Task: estimate the r2SCAN, from the optical spectrum result for cubic CsCu3S3 (Pm-3n).
Answer: intraband plasma frequency 2.66 eV

Task: estimate the r2SCAN, from the optical spectrum result for orthorhombic LiLa2Ge6 (Amm2).
Answer: intraband plasma frequency 3.80 eV

Task: estimate the r2SCAN, from the optical spectrum result for rock-salt SiC (wavelength: 633, thickness: 10).
Answer: intraband plasma frequency 2.77 eV

Task: estimate the r2SCAN, from the optical spectrum result for monoclinic Ca2InTeO6 (P2_1/c).
Answer: intraband plasma frequency 2.31 eV

Q: What does r2SCAN+rVV10, from the optical spectrum give for hexagonal K2HfTe2Cl (P6_3/mmc)?
A: The intraband plasma frequency is 2.70 eV.

Task: estimate the r2SCAN, from the optical spectrum result for MgCu2HgSn2 (P-4m2).
Answer: intraband plasma frequency 6.63 eV

Q: What does PBEsol, from the optical spectrum give for rhombohedral Na2Zn17 (R-3m) (wavelength: 633, thickness: 10)?
A: The intraband plasma frequency is 5.23 eV.

Task: estimate the r2SCAN, from the optical spectrum result for cubic Ti4O3N (Pm-3m).
Answer: intraband plasma frequency 6.51 eV

Task: estimate the r2SCAN+rVV10, from the optical spectrum result for monoclinic NaMg2Bi2 (C2/m) (wavelength: 633, thickness: 10).
Answer: intraband plasma frequency 4.08 eV

Task: estimate the r2SCAN, from the optical spectrum result for MgCuSn (P-6m2).
Answer: intraband plasma frequency 4.51 eV

Q: What does r2SCAN, from the optical spectrum give for orthorhombic ZnTh6S4 (Cmcm)?
A: The intraband plasma frequency is 2.47 eV.

Q: What does r2SCAN, from the optical spectrum give for tetragonal BaLaAg2O4 (P4/mmm)?
A: The intraband plasma frequency is 3.62 eV.

Task: estimate the r2SCAN, from the optical spectrum result for monoclinic CaNd5P2S4 (C2/m).
Answer: intraband plasma frequency 4.47 eV

Q: What does r2SCAN, from the optical spectrum give for Fe3O2(O2)3 (R-3m)?
A: The intraband plasma frequency is 1.91 eV.

Task: estimate the r2SCAN, from the optical spectrum result for C40 TiSi2.
Answer: intraband plasma frequency 5.02 eV
Experimentally, TiSi2 (Fddd) has a plasma energy of 4.2 eV (optical).

Q: What does r2SCAN, from the optical spectrum give for orthorhombic Mo2C8O2NCl4 (Cmmm)?
A: The intraband plasma frequency is 3.56 eV.

Task: estimate the r2SCAN, from the optical spectrum result for cubic Ca2Y6SbSe7 (Fm-3m).
Answer: intraband plasma frequency 3.34 eV

Task: estimate the r2SCAN+rVV10, from the optical spectrum result for orthorhombic LiMg3Pd3GeSb2 (Imm2).
Answer: intraband plasma frequency 5.14 eV

Q: What does r2SCAN, from the optical spectrum give for MgCu (Pm-3m)?
A: The intraband plasma frequency is 8.67 eV.

Task: estimate the r2SCAN, from the optical spectrum result for rhombohedral MgSc3Ti9N14 (R3).
Answer: intraband plasma frequency 3.38 eV

Task: estimate the r2SCAN+rVV10, from the optical spectrum result for triclinic Bi2Hg4TaF12 (P1) (wavelength: 633, thickness: 10).
Answer: intraband plasma frequency 3.60 eV

Q: What does r2SCAN, from the optical spectrum give for rhombohedral Zn3Ta2N3 (R-3m)?
A: The intraband plasma frequency is 4.48 eV.

Q: What does r2SCAN, from the optical spectrum give for Y5Pt2In4 (Pbam)?
A: The intraband plasma frequency is 3.01 eV.

Task: estimate the r2SCAN, from the optical spectrum result for monoclinic Ca7LaPt2 (C2/m) (wavelength: 633, thickness: 10).
Answer: intraband plasma frequency 2.08 eV